DFT results

We ran PBEsol on rutile VO2 (P42/mnm) (spins alternating (110) planes) and found that its mass density is 4.803 g/cm³ and its average nearest-neighbor distance ⟨d<sub>NN</sub>⟩ is 1.897 Å. Experimentally, VO2 (C4 (rutile type), P42/mnm) has a density of 4.65 g/cm³.